Crystal & Space group & System & Method & Remark & Result \\
\hline
HfNbGe$_2$Si$_2$ & C2 & -1% uniaxial deformation along [010] & PET-OMat-S (machine-learned potential) & - & E(ε) − E(0) 1.045 meV atom⁻¹; uniaxial tensile stress (negative in compression) -2.087 GPa \\
SnSi$_9$ & I$\bar{4}$m2 & +0.5% uniaxial deformation along [001] & DFT (PBEsol) & - & E(ε) − E(0) 0.178 meV atom⁻¹; uniaxial tensile stress (negative in compression) 0.545 GPa \\
Sn$_8$S$_2$Se$_3$Te$_3$ & Pmm2 & under biaxial strain of +1% in the (010) plane & DFT (PBE) & - & E(ε) − E(0) 1.094 meV atom⁻¹; half-trace of the in-plane stress tensor (compression negative) 0.600 GPa \\
Hf3SnO8 & Pmm2 & +1% uniaxial strain along [100] & PET-OMAD-S (machine-learned potential) & - & E(ε) − E(0) 0.664 meV atom⁻¹; uniaxial tensile stress (negative in compression) 1.903 GPa \\
SnSi$_3$C$_4$ & P$\bar{4}$3m & -0.5% uniaxial deformation along [111] & GFN1-xTB (tight binding) & - & E(ε) − E(0) 0.321 meV atom⁻¹; uniaxial tensile stress (negative in compression) -1.794 GPa \\
3R-copper indium oxide & - & biaxially strained by +2.25% in the (11$\bar{2}$0) plane, cell otherwise fixed & DFT (PBEsol) & - & E(ε) − E(0) 14.84 meV atom⁻¹; half-trace of the in-plane stress tensor (compression negative) 7.345 GPa \\
cubic strontium titanium oxide & - & -3% uniaxial deformation along [111] & MACE-MPA-0 (machine-learned potential) & - & E(ε) − E(0) 9.722 meV atom⁻¹; uniaxial tensile stress (negative in compression) -8.440 GPa \\
Sr2HfRuO6 & P4/mmm, No. 123 & (110) in-plane biaxial strain of -1.5% & SevenNet-l3i5 (machine-learned potential) & - & E(ε) − E(0) 6.802 meV atom⁻¹; half-trace of the in-plane stress tensor (compression negative) -5.565 GPa \\
Co4GeSi3 & R3 & +0.75% biaxial strain in the (0001) plane & GFN1-xTB (tight binding) & - & E(ε) − E(0) 1.084 meV atom⁻¹; half-trace of the in-plane stress tensor (compression negative) 1.923 GPa \\
SnPI & Cm & +1.12% shear strain between [010] and [001] & PET-MAD-S 1.6+D3(BJ) (machine-learned potential) & - & E(ε) − E(0) 0.172 meV atom⁻¹; shear stress τ 0.210 GPa \\
WSiC$_2$ & P6$_3$mc & +1.5% uniaxial deformation along [11$\bar{2}$0] & CHGNet 0.3.0 (machine-learned potential) & - & E(ε) − E(0) 1.166 meV atom⁻¹; uniaxial tensile stress (negative in compression) 2.193 GPa \\
Ge$_4$Si & Imma & under biaxial strain of +3% in the (001) plane & Tersoff (force field) & - & E(ε) − E(0) 17.96 meV atom⁻¹; half-trace of the in-plane stress tensor (compression negative) 4.174 GPa \\
CuCoTiO$_4$ & Imma & under biaxial strain of -0.5% in the (001) plane & PET-OMAD-S (machine-learned potential) & - & E(ε) − E(0) 0.353 meV atom⁻¹; half-trace of the in-plane stress tensor (compression negative) -1.129 GPa \\
HfTi$_2$V$_3$N$_6$ & C2/m & +2% uniaxial deformation along [001] & GFN1-xTB (tight binding) & doubtful: it relaxed to a cell whose proportions differ from the given one's by over 8% & E(ε) − E(0) 2.800 meV atom⁻¹; uniaxial tensile stress (negative in compression) 4.815 GPa \\
Ge7Sn & P3m1 & -1.5% biaxial strain in the (0001) plane & GFN1-xTB (tight binding) & - & E(ε) − E(0) 4.350 meV atom⁻¹; half-trace of the in-plane stress tensor (compression negative) -1.875 GPa \\
β-tin elemental silicon & - & under biaxial strain of -1% in the (001) plane & PET-OMAD-S (machine-learned potential) & - & E(ε) − E(0) 2.081 meV atom⁻¹; half-trace of the in-plane stress tensor (compression negative) -2.255 GPa \\